First-principles data

transition-state theory on r²SCAN+rVV10 predicts that H2 adsorbed on a full inhibitor layer of aniline (bound by aniline + OH* → C6H6N* + H2O; 2.7 per nm²) on amorphous MoO3 slab with a surface OH density of 4.1 per nm², modeling the native oxide on molybdenum (1.46 nm² supercell, gas pressure 10 Pa) (remark: this method missed its lab check on layers' densities and losses; one patch of a glass that a learned potential made) has a log10 of the equilibrium site occupancy (fraction of sites) by the intact molecule at 250 °C, neglecting reactions of -7.1. transition-state theory on rev-vdW-DF2//r²SCAN+rVV10 gives tetrakis(dimethylamido)hafnium adsorbed on a full inhibitor layer of aniline (bound by aniline → C6H6N* + H*; 1.7 per nm²), less one molecule per cell, on bare amorphous HfO2 surface (1.19 nm² supercell, gas pressure 10 Pa) (remark: not checked against measurements; one patch of a glass that a learned potential made; the reference layer relaxed to a lower form; with estimated vibrations) a log10 of the equilibrium site occupancy (fraction of sites) by the intact molecule at 250 °C, neglecting reactions of 0.0. transition-state theory on rev-vdW-DF2//r²SCAN+rVV10 predicts that trimethylindium adsorbed on a full inhibitor layer of butanethiol (bound by BuSH → C4H9S* + ½ H2; 5.6 per nm²), less one molecule per cell, on pristine (100) surface of TiN (1.78 nm² supercell, gas pressure 10 Pa) (remark: not checked against measurements; its electronic state is in doubt; the reference layer relaxed to a lower form; with estimated vibrations) has a log10 of the equilibrium site occupancy (fraction of sites) by the intact molecule at 250 °C, neglecting reactions of -9.4. transition-state theory on r²SCAN+rVV10 predicts that TaCl5 adsorbed on a full inhibitor layer of butanethiol (bound by BuSH → C4H9S* + ½ H2; 5.7 per nm²) on clean Ru(0001) (1.57 nm² supercell, gas pressure 10 Pa) (remark: not checked against measurements; with estimated vibrations) has a log10 of the equilibrium site occupancy (fraction of sites) by the intact molecule at 400 °C, neglecting reactions of -8.8. transition-state theory on r²SCAN+rVV10 predicts that MoO2Cl2 adsorbed on (110) face of tungsten with a half monolayer of atomic oxygen adsorbed in threefold hollow positions (2×1 periodicity) (1.13 nm² supercell, gas pressure 10 Pa) (remark: not checked against measurements; a bond of the adsorbed molecule is much longer than in the gas) has a log10 of the equilibrium site occupancy (fraction of sites) by the intact molecule at 250 °C, neglecting reactions of 0.0. transition-state theory on ωB97M-V//r²SCAN+rVV10 predicts that tetrakis(ethylmethylamido)hafnium adsorbed on SiO2(101) (α-cristobalite, 4.9 single SiOH/nm²) (1.63 nm² supercell, gas pressure 10 Pa) (remark: not checked against measurements) has a log10 of the equilibrium site occupancy (fraction of sites) by the intact molecule at 250 °C, neglecting reactions of -6.2. transition-state theory on r²SCAN+rVV10 gives bis(ethylcyclopentadienyl)ruthenium adsorbed on a full inhibitor layer of (dimethylamino)trimethylsilane (bound by SiMe3(NMe2) → SiC5H14N* + ½ H2; 2.0 per nm²), less one molecule per cell, on clean Cu(100) (1.01 nm² supercell, gas pressure 10 Pa) (remark: not checked against measurements; crowded by its periodic images; with estimated vibrations) a log10 of the equilibrium site occupancy (fraction of sites) by the intact molecule at 250 °C, neglecting reactions of -4.3. transition-state theory on rev-vdW-DF2//r²SCAN+rVV10 predicts that H2 adsorbed on amorphous TiO2 with 4.1 OH per nm², carrying the product of O-H* + Ru(EtCp)(NC4H4) → O-Ru(EtCp)* + pyrrole (1.46 nm² cell, gas at 10 Pa) (remark: not checked against measurements; one patch of a glass that a learned potential made) has a log10 of the equilibrium site occupancy (fraction of sites) by the intact molecule at 250 °C, neglecting reactions of -9.3.